Simulation summary

Q: What does TASK give for B7P3As2Sb2 in R3m?
A: The average electron effective mass is 0.33 m0.

Q: What does LDA give for monoclinic ZrO2 in P21/c (+1.5% shear strain between [010] and [100])?
A: The average electron effective mass is 1.60 m0.

Q: What does optB88-vdW give for AuLaO2 in Pnnm?
A: The average electron effective mass is 0.45 m0.

Task: estimate the v2-sregTM result for SrS in Pm-3m (at 3 GPa).
Answer: average electron effective mass 0.35 m0

Task: estimate the r²SCAN+D3(BJ) result for pentaerythritol (C5H12O4) (at 2 GPa).
Answer: average electron effective mass 0.80 m0

Task: estimate the revTPSS result for AlKSe2 in I4/mcm (-2.4% biaxial strain in the (001) plane) (remark: doubtful).
Answer: average electron effective mass 0.23 m0

Task: estimate the r2SCAN result for Sn2CsBr5 in I4/mcm (+1.5% uniaxial strain along [110]) (remark: doubtful).
Answer: average electron effective mass 0.42 m0

Task: estimate the r²SCAN+D4 result for C6H6S6 in P21/c (+0.8% uniaxial strain along [010]).
Answer: average electron effective mass 1.55 m0

Task: estimate the rVV10 result for monoclinic CBr4 (at 2 GPa).
Answer: average electron effective mass 1.84 m0

Q: What does r²SCAN+rVV10 give for CSe2 in Pa-3 (at 6 GPa)?
A: The average electron effective mass is 1.34 m0.

Q: What does PBEsol+D3 give for ordered Al0.8Ga0.2P in I-4 (remark: doubtful)?
A: The average electron effective mass is 0.32 m0.

Q: What does PBEsol give for brookite TiO2 in Pbca?
A: The average electron effective mass is 1.45 m0.
Measurements on TiO2 (anatase, I41/amd) find an electron mass of 1 m_e (approximate).